When Sc$_4$PS$_3$ (space group No. 221) is calculated with r²SCAN, the volume per atom is 18 Å3/atom.
We ran r²SCAN on C$_{30}$H$_{22}$Cl$_6$N$_6$Pd (space group No. 2) and found that its r2SCAN E$_g$ w/o SOC is 1.94 eV.
We ran r²SCAN on NbPt$_5$Zn (space group No. 123) and found that its absolute value of the nuclear quadrupole coupling constant of zinc is 0.926 MHz and its highest ν$_{NQR}$(Zn) is 0.278 MHz.
We ran r²SCAN on Ba2SrAl (space group P4/mmm) and found that its principal EFG component V$_{zz}$ at the Ba site is 2.93 ×10²¹ V/m², its Ba quadrupolar asymmetry parameter η$_Q$ is 0.00, its absolute value of the nuclear quadrupole coupling constant of barium is 16.7 MHz, its highest ν$_{NQR}$(Ba) is 8.35 MHz, its principal EFG component V$_{zz}$ at the Sr site is 1.98 ×10²¹ V/m² and its Sr quadrupolar asymmetry parameter η$_Q$ is 0.00.
We ran r²SCAN on Sc$_7$Mg$_2$ (space group No. 162) and found that its CIE L* is 79, its colour parameter a* is 0.00, its b* (CIELAB color) is 2 and its CIELAB chroma C* is 2.
When BaSr2I6 (space group C2/m) is calculated with r²SCAN+rVV10, the hole mass 19° off [10−1] is 0.57 m0, the m*$_h$,b is 1.5 m0 and the hole mass 22° off [101] is 1.6 m0.
We ran r²SCAN on BaSrCa$_2$Ni (space group No. 123) and found that its E$_{form}$ is 0.0 eV/atom.
When Sr4ZnGa3 (space group Pmm2) is calculated with r²SCAN, the mean Bader charge on strontium atoms is 1.27 e, the mean Bader charge on zinc atoms is -1.09 e and the mean Bader charge on gallium atoms is -1.33 e.
When Cs$_2$PoBr$_4$Cl$_2$ (space group No. 139) is calculated with r²SCAN+rVV10 shifted to the HSE06 gap, the direct absorption onset at α = 1 μm⁻¹ is 3.65 eV, the calculated absorption onset energy minus bandgap is 0.36 eV, the direct absorption onset at α = 10 μm⁻¹ is 3.74 eV, the 589 nm absorption coefficient due to k-conserving transitions is 0.00 per μm and the ideal solar cell efficiency for a 0.5 μm thick absorber with direct absorption only is 0.6 %.
When Sc$_2$ZrPdO (space group No. 123) is calculated with r²SCAN, the absorption cross section per particle volume (C$_{abs}$/V) for a small sphere immersed in water, 400 to 700 nm is 22 μm²/μm³ and the absorption cross section per particle volume (C$_{abs}$/V) for a small sphere immersed in water, 700 to 1350 nm is 7.0 μm²/μm³.
When C6H8AgN3O2 (space group P21) is calculated with r²SCAN+rVV10, the E$_{form}$ is -0.3 eV/atom.
We ran r²SCAN+rVV10 on Cu2InGaTe4 (space group I-4) and found that its K$_0$ is 55 GPa.
When Ag$_5$Au$_2$Te$_4$ (space group No. 12) is calculated with r²SCAN+rVV10, the total DOS at the Fermi energy calculated with SOC is 0.26 per eV per atom.
When GaSiP$_3$ (space group No. 62) is calculated with r²SCAN, the average QTAIM atomic volume of Ga is 12.8 Å3, the average QTAIM atomic volume of Si is 8.6 Å3 and the average QTAIM atomic volume of P is 23.3 Å3.
When Zn(H$_2$PO$_2$)$_2$·H$_2$O (space group No. 14) is calculated with r²SCAN, the ∂E$_g$/∂p is 4.5 meV/GPa, the calculated hydrostatic deformation potential of the gap (dE_g/dlnV) is -0.15 eV, the calculated V(∂E$_g$^dir/∂V) is -0.55 eV and the incompressibility K is 34.4 GPa.
When C12H12CuN2O6 (space group Cc) is calculated with r²SCAN+rVV10, the average QTAIM atomic volume of N is 12.6 Å3, the average QTAIM atomic volume of H is 4.4 Å3, the average QTAIM atomic volume of Cu is 10.7 Å3, the average QTAIM atomic volume of C is 9.7 Å3 and the average QTAIM atomic volume of O is 17.0 Å3.
We ran r²SCAN on ZrCo4P2 (space group P42/mnm) and found that its E$_{form}$ is -0.7 eV/atom.
We ran r²SCAN on Nb4ZnSnC2 (space group P-6m2) and found that its volume per atom is 15 Å3/atom.
When YZr$_3$ (space group No. 63) is calculated with r²SCAN, the bare Drude plasma energy is 3.11 eV, the minimum Drude plasma frequency over polarization directions is 2.67 eV, the lowest bulk plasmon energy is 7.35 eV, the LSPR quality factor −ε′/ε″ (λ = 633 nm) is 0.08, the α$_s$ (opaque sample) is 39 % and the luminous transmittance of a 10 nm thick film is 17 %.
We ran r²SCAN on Sc$_6$Ge$_2$PTe$_3$ (space group No. 12) and found that its K$_0$ is 76 GPa.
When TiMoFe$_4$ (space group No. 216) is calculated with r²SCAN + SOC, the spin-only magnetisation is 1.41 T.
When MnAg$_2$Au (space group No. 25) is calculated with r²SCAN, the PDOS(E$_F$) of manganese 3d orbitals per eV per atom of Mn is 0.35, the PDOS(E$_F$) of silver 4d orbitals per eV per atom of Ag is 0.040 and the PDOS(E$_F$) of gold 5d orbitals per eV per atom of Au is 0.064.
We ran r²SCAN shifted to the HSE06 gap on Ce$_2$Cu$_2$O$_2$TeSe (space group No. 99) and found that its n$_∞$ is 2.57, its electronic part of the relative permittivity (ε$_{el}$) is 6.60, its real refractive index (589 nm) is 2.75, its birefringence Δn at long wavelengths is 0.057, its Δn at 589 nm is 0.076 and its direct absorption onset at α = 1 μm⁻¹ is 2.41 eV.
We ran r²SCAN+U on NaMn(SO4)2 (space group C2/m) and found that its volume per atom is 12 Å3/atom.